Task: estimate the r2SCAN + spin-orbit coupling result for W<sub>2</sub>Sr<sub>3</sub>O<sub>9</sub> (R-3c).
Answer: valence-band spin splitting 0.00 meV, valence-band spin-splitting coefficient α 0.00 eV Å, conduction band spin-splitting energy 0.00 meV and linear spin-splitting coefficient of the conduction band 0.00 eV Å

Q: What does r²SCAN give for Rh<sub>6</sub>TaSc (Fm-3m)?
A: The Sc 3d PDOS at E<sub>F</sub> (states/eV/Sc atom) is 0.16, the Ta 5d PDOS at E<sub>F</sub> (states/eV/Ta atom) is 0.31 and the Rh 4d PDOS at E<sub>F</sub> (states/eV/Rh atom) is 0.59.

Q: What does r2SCAN+U give for NpFr<sub>3</sub>Cl<sub>6</sub> (C2/m)?
A: The μ<sub>0M</sub> is 0.11 T.

Task: estimate the r²SCAN result for SnZn<sub>2</sub>Zr (P4/mmm).
Answer: Zr 4d orbital occupancy per atom 3.8, Zr 4d-band center vs. E<sub>F</sub> (occupied states) -2.38 eV, Zn 3d orbital occupancy per atom 10, Zn 3d-band center vs. E<sub>F</sub> (occupied states) -7.79 eV, Sn 5s orbital occupancy per atom 1.5 and Sn 5s-band center vs. E<sub>F</sub> (occupied states) -8.48 eV

Q: What does r2SCAN+rVV10 give for C<sub>32</sub>H<sub>28</sub>F<sub>6</sub>N<sub>8</sub>O<sub>4</sub>Zn (P-1)?
A: The C44 is 8.3 GPa, the C55 is 5.7 GPa, the C66 is 11.0 GPa, the C14 is 1.2 GPa, the C15 is -2.4 GPa and the C16 is -1.0 GPa.

Task: estimate the r²SCAN result for Zr<sub>5</sub>Si<sub>2</sub>As<sub>2</sub> (Cmce).
Answer: ρλ figure of merit along the worst transport axis 56.1 ×10⁻¹⁶ Ω m²

Task: estimate the r²SCAN result for SnCaBa (P4/nmm).
Answer: zz component of the Ba electric-field-gradient tensor in its principal axis system 4.11 ×10²¹ V/m², EFG asymmetry parameter η at the Ba site 0.00, Ba NQCC (absolute value) 23.4 MHz, highest Ba NQR frequency 11.7 MHz, zz component of the Ca electric-field-gradient tensor in its principal axis system 0.57 ×10²¹ V/m² and EFG asymmetry parameter η at the Ca site 0.00

Q: What does r²SCAN give for HfPt5Au2 (I4/mmm)?
A: The perceptual lightness L* is 83, the a* coordinate in CIELAB color space is -2, the CIELAB b* (+ yellow, − blue) is 1 and the chroma C* is 2.